DFT results

Within r2SCAN + Kubo-Greenwood on PBEsol geometries, randomly located hydrogen interstitial defects (H_i) in NiSi (Pnma, no. 62) (N$_{defects}$/N$_{sites}$ = 6.2/100, static ions, directional average) (remark: not checked against measurements; the extrapolation to zero broadening is over 20% unsure; may be somewhat high, as the method gives the perfect crystal a resistivity too) is found to have a residual electrical resistivity of 4.4 μΩ cm and a ratio of residual resistivity ρ$_0$ to defect content of 0.70 μΩ cm per % of sites. Atomic site-swapping disorder in RhAl (Pm$\bar{3}$m, no. 221) (long-range order parameter S = 0.00, with 1 fully ordered and 0 fully disordered, static lattice, directionally averaged) was studied in r2SCAN + Kubo-Greenwood on PBEsol geometries (remark: not checked against measurements; the lattice partly rebuilt itself on relaxing; a cell changed shape, which a film might not allow; not fully relaxed), where its residual electrical resistivity equals 170 μΩ cm.